Calculated properties

crystal  symmetry  system  theory  remark  result
SrMg2FeH8  P-3m1  holes  HSE06+SOC  The holes are so heavy that they may hop rather than move in bands, which the calculation assumes  Seebeck coefficient S at T = 900 K and doping concentration 1e+18 cm⁻³ 926 uV/K; Seebeck coefficient S at T = 900 K and doping concentration 1e+19 cm⁻³ 727 uV/K; Seebeck coefficient S at T = 900 K and doping concentration 1e+20 cm⁻³ 529 uV/K; Seebeck coefficient S at T = 900 K and doping concentration 1e+21 cm⁻³ 331 uV/K
Au<sub>2</sub>PtSc<sub>5</sub>  Pbam  197Au Mössbauer parameters  DFT-r2SCAN  -  Au Mössbauer ΔE<sub>Q</sub> -3.68 mm/s; principal EFG component V<sub>zz</sub> at the Au site -31.9 ×10²¹ V/m²; EFG asymmetry parameter η at the Au site 0.74
GaPO3S  P1  -  DFT-r2SCAN  -  Ga RMS displacement per axis at 0 K 0.043 Å; P RMS displacement per axis at 0 K 0.044 Å; O RMS displacement per axis at 0 K 0.061 Å; S RMS displacement per axis at 0 K 0.060 Å
alpha-GeTe  R3m  Cr on Ge's site  DFT-HSE06  -  zero-phonon line for hole capture in charge state -1 0.48 eV; relaxation energy for hole capture in charge state -1 0.10 eV; PL peak position for radiative hole capture by the -1 charge state 0.38 eV; 300 K emission peak width (FWHM) for capture of a VBM hole by the -1 charge state 0.17 eV
Gd2Fe2I  P63/mmc  -  DFT-r2SCAN  -  elastic constant C<sub>11</sub> 61.3 GPa; elastic constant C<sub>12</sub> 30.6 GPa
Pd (001) deposited on TiO<sub>2</sub> (110) (rutile structure)  -  -  r2SCAN+rVV10  this method failed a lab check: a work of adhesion's change between two substrates  interfacial work of separation 0.95 J/m2; work of adhesion (limited to the metal's work of cohesion) 0.95 J/m2; Young's contact angle 122 degrees
AgPSe<sub>3</sub>F<sub>6</sub>  C2/m  -  r2SCAN+SOC  -  undoped Seebeck coefficient α at 900 K (scattering rate ∝ DOS) -21 uV/K
α-AlTi<sub>3</sub>C<sub>2</sub>  -  -  r2SCAN+SOC  The undoped crystal's own electrons and holes change the coefficient by 10 μV/K or more up to 10²¹ per cm³ at 300 K, up to 10²¹ at 600 K and up to 10²¹ at 900 K, and the second set's often at heavier doping and lower temperature too. Those values hang on the overlap, and on giving electrons and holes the same relaxation time. r2SCAN can close a real gap. HSE06 gives these bands no gap  undoped Seebeck coefficient α at 300 K (scattering rate ∝ DOS) 9 uV/K
Rb2Ni(H2P2O7)2·2H2O  P-1  at 300 K  r2SCAN+U  -  frequency at which the normalised accumulated lattice thermal conductivity reaches 90% 202 cm-1
AlMn<sub>3</sub>Ca<sub>4</sub>O<sub>10</sub>  Pm  -  DFT-r2SCAN  -  θ<sub>CW</sub> -253 K
Ag<sub>3</sub>PtBa<sub>2</sub>  Fmmm  -  DFT-r2SCAN  -  principal EFG component V<sub>zz</sub> at the Pt site 17.8 ×10²¹ V/m²; EFG asymmetry parameter η at the Pt site 0.16
CoRuSe4  P21/c  -  r2SCAN+SOC  -  orbital contribution to the Co magnetic moment with spins oriented along [1 0 −0.45] 0.059 μB; orbital contribution to the Ru magnetic moment with spins oriented along [1 0 −0.45] 0.014 μB; orbital moment μ<sub>L</sub> of Ru for b-axis magnetisation 0.017 μB
theta-Al<sub>2</sub>O<sub>3</sub>  -  Si substituting for Al next to the O vacancy  PBE0  -  ε(+/0) − E<sub>v</sub> 5.89 eV; ε(0/-) − E<sub>v</sub> 6.41 eV
Ga<sub>3</sub>Fe<sub>4</sub>Ti<sub>2</sub>  P-3m1  -  r2SCAN+SOC  -  MAE per unit volume 0.25 MJ/m³; anisotropy energy E<sub>ani</sub> 0.045 meV per magnetic atom
MoPt  Pmma  -  PBE0  -  formation enthalpy -0.4 eV atom⁻¹
GaAu<sub>2</sub>Ca  Pnma  -  DFT-r2SCAN  -  absolute value of eQV_zz/h at the gold nucleus 326 MHz; highest pure quadrupole resonance frequency of gold 169 MHz
Hf2MnPt  P4/mmm  -  DFT-r2SCAN  -  absolute value of eQV_zz/h at the manganese nucleus 1.11 MHz; highest pure quadrupole resonance frequency of manganese 0.333 MHz; principal EFG component V<sub>zz</sub> at the Pt site 13.4 ×10²¹ V/m²; EFG asymmetry parameter η at the Pt site 0.00
monolayer GeS stacked on monolayer WSi<sub>2</sub>N<sub>4</sub>  -  -  r2SCAN+rVV10 with HSE06 band edges  -  CBO (top layer − the bottom layer) -0.078 eV
InPt<sub>2</sub>Pd<sub>8</sub>  C2/m  -  DFT-r2SCAN  -  principal EFG component V<sub>zz</sub> at the Pt site -5.10 ×10²¹ V/m²; EFG asymmetry parameter η at the Pt site 0.07
OsCs<sub>2</sub>Br<sub>2</sub>Cl<sub>4</sub>  I4/mmm  -  r2SCAN+rVV10  -  principal EFG component V<sub>zz</sub> at the Os site 36.0 ×10²¹ V/m²; EFG asymmetry parameter η at the Os site 0.18
Np<sub>3</sub>MnNa<sub>4</sub>N<sub>8</sub>  P-1  -  r2SCAN shifted to the HSE06 gap  -  real part of the complex refractive index at 589 nm 2.27
Zn<sub>2</sub>Pt<sub>3</sub>Mn  P4/mmm  -  r2SCAN+SOC  -  manganese orbital moment m<sub>orb</sub> for S ∥ c 0.031 μB; orbital moment μ<sub>L</sub> of Mn for spins parallel to the a axis 0.025 μB
a-Ti<sub>0.9</sub>Y<sub>0.1</sub>O<sub>1.95</sub>–4H-SiC interface  -  -  r2SCAN with hybrid band edges  a learned potential made the glass; this method failed a lab check: barrier for electrons  CBO (insulator − the semiconductor) -0.343 eV
AlRu<sub>3</sub>La<sub>2</sub>  P6<sub>3</sub>/mmc  -  r2SCAN+SOC  -  ruthenium orbital moment m<sub>orb</sub> for S ∥ c 0.058 μB; aluminum orbital moment m<sub>orb</sub> for S ∥ c -0.001 μB; orbital moment μ<sub>L</sub> of La for spins parallel to the a axis -0.010 μB; orbital moment μ<sub>L</sub> of Ru for spins parallel to the a axis 0.058 μB; orbital moment μ<sub>L</sub> of Al for spins parallel to the a axis -0.004 μB
Na5Hf2F13  C2/m  Ta on Hf's site, in the growth that favours it most  r2SCAN with HSE06 band edges  -  defect formation energy with E<sub>F</sub> halfway between the VBM and CBM -1.15 eV
Al<sub>2</sub>Ir<sub>2</sub>Fe<sub>2</sub>TaTi  P-4m2  -  DFT-r2SCAN  -  EFG asymmetry parameter η at the Ta site 0.42
CuYS<sub>2</sub>  P2<sub>1</sub>2<sub>1</sub>2<sub>1</sub>  mobile electrons  r2SCAN+SOC  -  maximum PF/τ at 600 K with a Seebeck coefficient of at least 100 μV/K in magnitude 26 ×10¹⁰ W/(m K² s)
In<sub>2</sub>Mg<sub>3</sub>Se<sub>6</sub>  R3  -  r2SCAN+rVV10  -  Mg RMS displacement per axis at 0 K 0.062 Å; In RMS displacement per axis at 0 K 0.043 Å; Se RMS displacement per axis at 0 K 0.047 Å
Cu2ZnIrO6  P1  -  r2SCAN+U  -  absolute value of eQV_zz/h at the iridium nucleus 131 MHz; highest pure quadrupole resonance frequency of iridium 68.2 MHz
AuLuCaTe<sub>3</sub>  P2<sub>1</sub>/m  197Au Mössbauer parameters  r2SCAN+rVV10  -  Au Mössbauer ΔE<sub>Q</sub> 1.25 mm/s; principal EFG component V<sub>zz</sub> at the Au site 11.1 ×10²¹ V/m²; EFG asymmetry parameter η at the Au site 0.58
SiN<sub>1.333</sub> glass  -  Os substituting for Si  DFT-HSE06  this method missed its lab check in oxides; a learned potential made the glass; often inside a band  σ[ε<sub>vert</sub>(-1→-2) − E<sub>VBM</sub>] over sites 0.54 eV
filled skutterudite Fe<sub>4</sub>CeP<sub>12</sub>  -  at 600 K  DFT-r2SCAN  -  frequency at which the normalised accumulated lattice thermal conductivity reaches 50% 151 cm-1; frequency at which the normalised accumulated lattice thermal conductivity reaches 90% 269 cm-1